With ωB97M-V//ωB97X-D3(BJ), we obtain for the bimolecular gas-phase exchange VOCl3 + SiH2I2 → VOCl2I + SiH2ClI (remark: not checked against measurements) an activation enthalpy at 298 K (from separated reactants, singlet path) of 96.5 kJ/mol.
Calculations on the bimolecular gas-phase exchange GeH4 + TiCl4 → GeH3Cl + TiHCl3 with r²SCAN-D4//ωB97X-D3(BJ) (remark: not checked against measurements) yield an activation enthalpy at 298 K (from separated reactants, singlet path) of 140.5 kJ/mol.
Calculations on the gas-phase reaction SnH2Cl2 + H2 → SnH3Cl + HCl with CCSD(T)//ωB97X-D3(BJ) (remark: the same calculation in ωB97M-V missed its lab check on activation energies; its basis overbinds saddles with such heavy atoms, so the barrier is probably too low) yield an activation enthalpy at 298 K (from separated reactants, singlet path) of 179.6 kJ/mol.
With r²SCAN-D4//ωB97X-D3(BJ), we obtain for the gas-phase protolysis Pt(CH3)3Cp + N2H4 → Pt(NH2NH)(CH3)3 + CpH (remark: the same calculation in ωB97M-V missed its lab check on activation energies; the saddle lies below the separated products) an activation enthalpy at 298 K (from separated reactants, singlet path) of 54.1 kJ/mol.
Calculations on the gas-phase ligand exchange SiH2(CH3)(N(CH3)2) + H2 → SiH3N(CH3)2 + CH4 with PW6B95-D3(BJ)//ωB97X-D3(BJ) (remark: the same calculation in ωB97M-V missed its lab check on activation energies) yield an activation enthalpy at 298 K (from separated reactants, singlet path) of 263.9 kJ/mol.
Calculations on the gas-phase oxidative addition Ru(cymene) + HF → RuH(cymene)F (cymene: p-cymene) with r²SCAN-D4//ωB97X-D3(BJ) (ωB97X-V for some structures) (remark: the same calculation in ωB97M-V missed its lab check on activation energies) yield an activation enthalpy at 298 K (from separated reactants, triplet path) of -13.6 kJ/mol.
With PW6B95-D3(BJ)//ωB97X-D3(BJ), we obtain for the gas-phase oxidative addition Ru(acac)2(CO) + CH3CH2I → Ru(C2H5)(acac)2I(CO) (acac: acetylacetonate) (remark: the same calculation in ωB97M-V missed its lab check on activation energies; part of the path wasn't followed, so the barrier may be higher; backside and radical paths weren't searched) an activation enthalpy at 298 K (from separated reactants, singlet path) of 82.2 kJ/mol.
Calculations on the gas-phase oxygen transfer Co(CH2CHCH2)(CO)2 + N2O → CoO(CH2CHCH2)(CO)2 + N2 with ωB97M-V//ωB97X-D3(BJ) (remark: this method missed its lab check on activation energies; a far lower saddle may exist) yield an activation enthalpy at 298 K (from separated reactants, triplet path) of 87.4 kJ/mol.
Calculations on the bimolecular gas-phase exchange SiH3N(CH3)2 + SiCl(CH3)3 → SiH2ClN(CH3)2 + SiH(CH3)3 with PW6B95-D3(BJ)//ωB97X-D3(BJ) (remark: not checked against measurements) yield an activation enthalpy at 298 K (from separated reactants, singlet path) of 147.9 kJ/mol.
Calculations on the gas-phase insertion TaH3Cp2 + SiH2 → TaH2(SiH3)Cp2 with PBE0-D3(BJ)//ωB97X-D3(BJ) (remark: the same calculation in ωB97M-V missed its lab check on activation energies) yield an activation enthalpy at 298 K (from separated reactants, singlet path) of -128.9 kJ/mol.
Calculations on the gas-phase reaction BI(CH3)2 + HI → BI2CH3 + CH4 with PW6B95-D3(BJ)//ωB97X-D3(BJ) (remark: the same calculation in ωB97M-V missed its lab check on activation energies) yield an activation enthalpy at 298 K (from separated reactants, singlet path) of 87.7 kJ/mol.
Calculations on the gas-phase silylation Cu(acac)2 + SiH2Cl2 → Cu(SiHCl2)(acac) + Hacac (Hacac: acetylacetone (enol), acac: acetylacetonate) with PBE0-D3(BJ)//ωB97X-D3(BJ) (remark: not checked against measurements) yield an activation enthalpy at 298 K (from separated reactants, doublet path) of 117.0 kJ/mol.
Calculations on WOCl4 + HCOOH → W(HCOO)(OH)Cl4 (addition, gas phase) with PW6B95-D3(BJ)//ωB97X-D3(BJ) (remark: not checked against measurements) yield an activation enthalpy at 298 K (from separated reactants, singlet path) of 43.3 kJ/mol.
With PW6B95-D3(BJ)//ωB97X-D3(BJ), we obtain for the gas-phase protolysis Rh(C2H4)2Cp + PH3 → Rh(C2H4)2(PH2) + CpH (remark: the same calculation in ωB97M-V missed its lab check on activation energies) an activation enthalpy at 298 K (from separated reactants, singlet path) of 131.3 kJ/mol.
With r²SCAN-D4//ωB97X-D3(BJ), we obtain for the bimolecular gas-phase exchange SnH2(CH3)2 + BH3 → SnH3(CH3) + BH2CH3 (remark: not checked against measurements) an activation enthalpy at 298 K (from separated reactants, singlet path) of 16.2 kJ/mol.
Calculations on the gas-phase reaction TaBr4I + HI → TaBr3I2 + HBr with r²SCAN-D4//ωB97X-D3(BJ) (remark: the same calculation in ωB97M-V missed its lab check on activation energies) yield an activation enthalpy at 298 K (from separated reactants, singlet path) of 13.0 kJ/mol.